Task: estimate the DFT-PBE result for a neutral S-on-Se antisite (SSe) in Pb₄SSeTe₂ in P1̄ (32-atom host supercell).
Answer: mean outward relaxation of the nearest neighbours around the defect -0.062 Å and maximum host-atom displacement Δr_max 0.069 Å

Q: What does DFT (r2SCAN) give for a neutral O monovacancy (VO) (site 4 of 4) in Hf₂SnSiO₈ in Cmm2 (24-atom host supercell)?
A: The mean outward relaxation of the nearest neighbours around the defect is -0.056 Å and the maximum host-atom displacement Δr_max is 0.412 Å.

Task: estimate the DFT-PBE result for a neutral Sn monovacancy (VSn) (3-fold site) in Sn₂CGe in R3m (28-atom host supercell).
Answer: mean outward relaxation of the nearest neighbours around the defect 0.464 Å and maximum host-atom displacement Δr_max 0.571 Å

Q: What does DFT-PBE give for a neutral O monovacancy (VO) (site 2 of 10) in TaNbAs₂O₁₀ in Pm (28-atom host supercell)?
A: The mean outward relaxation of the nearest neighbours around the defect is 0.224 Å and the maximum host-atom displacement Δr_max is 1.627 Å.

Q: What does PBE+D3(BJ) give for a neutral Te monovacancy (VTe) in Hf₃S₂Se₃Te in P3m1 (36-atom host supercell)?
A: The mean outward relaxation of the nearest neighbours around the defect is -0.024 Å and the maximum host-atom displacement Δr_max is 0.058 Å.

Q: What does DFT (LDA) give for a neutral Co monovacancy (VCo) (next to 8 Co and 4 Ti) in TiTaCo₆ in P4/mmm (32-atom host supercell)?
A: The mean outward relaxation of the nearest neighbours around the defect is -0.015 Å and the maximum host-atom displacement Δr_max is 0.060 Å.

Task: estimate the DFT-PBEsol result for a neutral In-on-P antisite (InP) in ordered In₀.₇₅Ga₀.₂₅P in P4̄3m (32-atom host supercell).
Answer: mean outward relaxation of the nearest neighbours around the defect 0.168 Å and maximum host-atom displacement Δr_max 0.213 Å

Q: What does DFT (LDA) give for a neutral Ge-on-Si antisite (GeSi) (site 2 of 4) in SnSi₄C₃Ge₂ in Cm (30-atom host supercell)?
A: The mean outward relaxation of the nearest neighbours around the defect is 0.041 Å and the maximum host-atom displacement Δr_max is 0.055 Å.

Q: What does DFT (r2SCAN) give for a neutral Pd monovacancy (VPd) in LaPd₂Ge₂ in I4/mmm (25-atom host supercell)?
A: The mean outward relaxation of the nearest neighbours around the defect is -0.049 Å and the maximum host-atom displacement Δr_max is 0.068 Å.

Task: estimate the DFT-PBE result for a neutral O vacancy (site 2 of 2) in BaSnO3 in Cmmm (under -1.2% of biaxial strain in the (110) plane, 30-atom cell).
Answer: mean outward relaxation of the nearest neighbours around the defect -0.084 Å and maximum host-atom displacement Δr_max 0.164 Å

Q: What does DFT-PBE give for a neutral Ti monovacancy (VTi) (site 2 of 2) in Ba₂SrTi₃O₉ in Pmm2 (30-atom host supercell)?
A: The mean outward relaxation of the nearest neighbours around the defect is 0.183 Å and the maximum host-atom displacement Δr_max is 0.295 Å.

Task: estimate the DFT-PBE result for a neutral Al-on-Ga antisite (site 3 of 3) in Ga3AlO6 in R3 (40-atom cell).
Answer: mean outward relaxation of the nearest neighbours around the defect -0.059 Å and maximum host-atom displacement Δr_max 0.075 Å